Calculated properties

At the DFT-r2SCAN level, Ti$_{3}$Ag$_{2}$Ge$_{3}$ in P2$_{1}$/c shows a formation energy per atom of -0.4 eV atom⁻¹.
According to r2SCAN+U, FeF$_{4}$ (iron tetrafluoride) in Fdd2 has a max. AM spin splitting of 0.33 eV, an average altermagnetic spin splitting of 0.045 eV and an energy of the lowest non-altermagnetic order relative to the lowest altermagnetic order of 1.8 meV per magnetic atom.
According to DFT-r2SCAN, Hf$_{6}$Nb$_{2}$Mn$_{11}$ in R-3m has a calculated density of 10.00 g/cm³, a decomposition energy ΔE$_{d}$ (compound minus competing phases) of 33 meV/atom, a cohesive energy per atom of 4.69 eV atom⁻¹ and a density of states at the Fermi energy of 0.67 per eV per atom.
According to r2SCAN+rVV10, La$_{2}$HfO$_{4}$ in P3m1 has a calculated density of 7.17 g/cm³, a decomposition energy ΔE$_{d}$ (compound minus competing phases) of 74 meV/atom, a cohesive energy per atom of 7.25 eV atom⁻¹ and a density of states at the Fermi energy of 0.11 per eV per atom.
At the DFT-r2SCAN level, Cu$_{4}$ZrTi$_{2}$O$_{8}$ in P2/m shows a mean discharge potential against lithium with a lower cut-off of 0.05 V of 1.01 V, a lithium storage capacity with a lower cutoff voltage of 0.05 V of 673 mAh/g and a volume change on Li uptake down to 0.05 V of 46 %.
At the DFT-r2SCAN level, NbVCo in Imma shows a calculated density of 8.15 g/cm³, a decomposition energy ΔE$_{d}$ (compound minus competing phases) of 20 meV/atom, a cohesive energy per atom of 5.39 eV atom⁻¹ and a density of states at the Fermi energy of 0.96 per eV per atom.
At the r2SCAN+rVV10 level, the (110) face of InSn$_{2}$As in Pmmn shows a surface energy γ of 0.7 J/m^2.
According to DFT-r2SCAN, V$_{2}$GaSn in I4/mmm has a calculated density of 7.18 g/cm³, a decomposition energy ΔE$_{d}$ (compound minus competing phases) of 120 meV/atom, a cohesive energy per atom of 3.96 eV atom⁻¹ and a density of states at the Fermi energy of 0.45 per eV per atom.
According to DFT-r2SCAN, ZnGeC in P1 (no spin) has a calculated density of 4.94 g/cm³, a cohesive energy per atom of 4.24 eV atom⁻¹ and a density of states at the Fermi energy of 0.15 per eV per atom.
According to r2SCAN+rVV10, the (101) face of MgHg$_{4}$Zn$_{3}$S$_{8}$ in P-4 has a surface energy γ of 0.7 J/m^2.
According to DFT-HSE06, Y$_{2}$ZnS$_{4}$ in Pnma has a computed E$_{g}$ (direct) of 3.38 eV.
According to r2SCAN+U+rVV10, AgVNO5 in P21/c has a net magnetization of 0.0 μ_B/atom.
At the DFT-r2SCAN level, La2TiAu4O2 in I4/mmm shows a cell volume per atom of 18 A^3/atom.
At the DFT-r2SCAN level, Pd2AuGaO5 in P21/m shows a formation energy per atom of -0.9 eV atom⁻¹.
At the DFT-r2SCAN level, Ba$_{2}$YGaTe$_{5}$ in Cmc2$_{1}$ (gap: G0W0, wavelength: 589, thickness: 500) shows a computed Kane energy parameter of the lowest vertical band-to-band transition of 0.37 eV.
At the DFT-r2SCAN level, YPaO$_{4}$ in I4$_{1}$/amd shows a formation energy per atom of -4.0 eV atom⁻¹.
At the DFT-r2SCAN level, SrCuS$_{2}$O$_{6}$ in P-1 shows a formation energy per atom of -1.8 eV atom⁻¹.
According to DFT-r2SCAN, Ba$_{3}$Cu$_{2}$O$_{5}$ in P-1 has a formation energy per atom of -2.0 eV atom⁻¹.
According to r2SCAN+rVV10, CsVSe$_{2}$ in I-42d has a net magnetization of 0.5 μ_B/atom.
According to r2SCAN+U, HgNi$_{5}$O$_{6}$ in R-3m has a largest atom-resolved magnetic moment of 1.67 Bohr magnetons, a μ_0M_s of 0.00 T and an energy by which FM order is favored over the best competing order of -84 meV per magnetic atom.
According to DFT-r2SCAN, Hf$_{12}$Zr$_{3}$CrC$_{16}$ in Im-3m has a bulk modulus B of 237 GPa.
At the DFT-r2SCAN level, MgTi2Se4 in Fd-3m shows a computed band gap E$_{g}$ of 0.0 eV.
At the r2SCAN+U, by a search for non-collinear orders level, Na6Mn3Si2O10 in P1 shows a net moment μ$_{net}$ with unconstrained spin directions of 0.91 μB per formula unit.
According to r2SCAN+rVV10, Mg$_{2}$HgO$_{3}$ in P-3m1 has a net magnetization of 0.0 μ_B/atom.